[rev-vdW-DF2] reaction MoO₂* → MoO* + O* on Si-terminated Mo₃Si(110) precovered with 11.8 O per nm², slab area 1.35 × 10⁻¹⁴ cm² per cell (remark: the layer has a lower arrangement that the search missed; the surface itself rearranges; the layer rearranges into a higher form than its reference, and a lower one may exist): stretched Mo-O bond length in the TS geometry (bond breaking) = 2.69 Å, modulus of the imaginary harmonic frequency of the transition structure on a rigid slab = 139 1/cm, total net Bader charge of the adsorbed species in the TS geometry = -2.06 e, ZPE difference between transition state and initial state = -0.03 eV
[rev-vdW-DF2] formation of Mo(acac)* and O* from MoO(acac)* on the Mo(321) facet, acac: acetylacetonate: stretched Mo-O bond length in the TS geometry (bond breaking) = 3.26 Å, modulus of the imaginary harmonic frequency of the transition structure on a rigid slab = 171 1/cm, total net Bader charge of the adsorbed species in the TS geometry = -2.46 e, ZPE difference between transition state and initial state = -0.02 eV